First-principles data

Q: What does LAK ΔSCF on r2SCAN geometries give for an O atom (of a hydroxyl; neighbours Ga at 2.03 Å (which has 5 O), In at 2.08 Å (4 O); H at 0.981 Å; 0.98 Å from the defect) at interstitial H (charge +1; as a hydroxyl; nearest metals Ga at 2.4 Å, In at 2.7 Å, Ga at 2.8 Å, Zn at 2.9 Å and In at 3.5 Å) in reduced-density amorphous InGaZnO4 (ρ = 5.53 g cm⁻³) (remark: a learned potential made the glass; without the cell's charged background, about 0.2 eV higher per unit of positive charge)?
A: The core-level O 1s binding-energy shift (relative to its element's mean in the defect-free film) is 2.15 eV.